Computed values

Calculations on an O vacancy (charge +1; the missing O was bonded to 2 In and 3 Zn; nearest metals Zn at 1.9 Å, In at 2.2 Å, Zn at 2.4 Å, Zn at 2.6 Å and In at 2.6 Å) in amorphous indium-zinc oxide (1:1 In:Zn) with LAK on r2SCAN geometries (remark: not checked against measurements; a learned potential made the glass; it may ionize in a larger cell; this form is never the stable one in HSE06) yield a square root of the second central moment of the full EPR spectrum due to In, Ga and H hyperfine interactions of 178.0 mT, a standard deviation σ of the entire In, Ga and H hyperfine pattern in ESR after removing the nucleus with the largest contribution of 13.3 mT and a spin PR (fraction of the ~160-atom supercell) of 0.075. Calculations on the gas-phase dissociation InCl3(thf)⁺ → InCl3⁺ + THF (thf: tetrahydrofuran) with ωB97M-V//ωB97X-D3(BJ) (remark: not checked against measurements) yield a dissociation energy (T = 0 K) of 2.25 eV. With a mean-field microkinetic model on optB88-vdW//rev-vdW-DF2 (worse than guessing on published processes), we obtain for thermal ALD of NiSi2 on Si-terminated NiSi2(111) from Ni(iPr-dad)2, then SiCl4, then H2 (doses: 10 Pa for 2 s then 100 Pa for 10 s then 100 Pa for 10 s, with 5 s purges, iPr-dad: 1,4-diisopropyl-1,4-diazabutadiene) (remark: this model missed its lab check; growth from the precursor alone may be false; the model has no sink for the precursor's carbon, so any that stays limits growth; no growth of NiSi2, with solid Si3N4 favoured; that may be false, as this functional puts deposition too far uphill) a net Ni growth per cycle at 100 °C of 0.00 atoms/nm² and a net Si growth per cycle at 100 °C of 0.00 atoms/nm². Calculations on intact adsorbed acetylacetone (enol) on α-cristobalite SiO2(101) with 4.9 single silanols per nm² (coverage 0.61 per nm²) with r2SCAN on r2SCAN+rVV10 geometries yield a vacuum level with the adsorbate relative to that of the adsorbate-free surface of -0.43 eV. With CCSD(T)//PBE0-D3(BJ), we obtain for the gas-phase reaction RhCp(CO)(PEt3) → RhCp(PEt3) + CO (remark: not checked against measurements; a ground state's spin is unsure) a bond strength as the dissociation enthalpy at T = 298 K of 241.4 kJ/mol. With ωB97M-V/SMD//B3LYP-D4 with 12 explicit outer waters, we obtain for the aqueous equilibrium [GeCl4(OH)(H2O)]⁻ ⇌ [GeCl4(OH)2]²⁻ + H⁺ (remark: this method missed its lab check; the method's mean absolute error on like measurements is 1.6 log units; a species often fell apart among outer waters) a dissociation constant (pKa, 25 °C) of 3.8 and a standard Gibbs free energy change for the reaction at 25 °C of 21.9 kJ/mol. Calculations on tetragonal (P42/nmc) ZrO2 with Lu on 6.25% of the cation sites and compensating vacancies on 1.56% of the O sites (stress-free, one quasi-random Zr30Lu2O63 cell) with DFT (LDA) (remark: the same calculation in r2SCAN+rVV10 missed its lab check) yield a relative energy with respect to the ferroelectric Pca2_1 phase of -17.1 meV per formula unit. Calculations on HCOO on Co(0001) (surface cell area 0.85 nm²) with r2SCAN+rVV10//rev-vdW-DF2 (remark: not checked against measurements) yield an average formation energy ΔE_form per adsorbed species at 8.2 adsorbates/nm², with gaseous H₂O, CH₄ and H₂ as references of 1.23 eV, an average formation energy ΔE_form per adsorbed species at 9.4 adsorbates/nm², with gaseous H₂O, CH₄ and H₂ as references of 1.44 eV and an average formation energy ΔE_form per adsorbed species at 10.6 adsorbates/nm², with gaseous H₂O, CH₄ and H₂ as references of 1.67 eV. With DFT-r2SCAN, we obtain for the point defect Zr_Al in ordered Sc₀.₁₂₅Al₀.₈₇₅N [Cm] (ordered-alloy cell, site 2a, N coordination number 4, mean interatomic distance to these N atoms 1.91 Å) (remark: this charge state isn't settled) a Q_Bader(Zr), q = -1 of 1.66 e. Calculations on Si2Cl6 adsorbed on fluorinated wurtzite ZnO(10-10), with 11.9 F per nm² (coverage 0.75 per nm², reacted: split into Si2Cl4 (on F and O) and 2 × Cl (on Zn), 2 Si-Cl bonds opened) with rev-vdW-DF2//r2SCAN+rVV10 (remark: not checked against measurements; the surface is metastable, as it has a lower form; other products may be lower) yield an energy of reactive adsorption from the gas phase, negative for exothermic adsorption of -1.35 eV. With ωB97X-D3(BJ), we obtain for TaCl₅ + BH₃ → TaHCl₄ + BH₂Cl (gas-phase ligand exchange) an entropy of reaction at 298 K and 1 bar of 28.8 J/(mol K) and a ΔZPVE from reactants to products of 3.5 kJ/mol. Calculations on vacancy-mediated Fe diffusion in CuAl₂ (copper dialuminide) [I4/mcm] (on the Al sublattice, in a pair with one Al vacancy) with DFT-r2SCAN (remark: this method missed its lab check; an upper bound; a lower path may be missing) yield an activation energy for diffusion with a frozen-in vacancy concentration of 0.88 eV.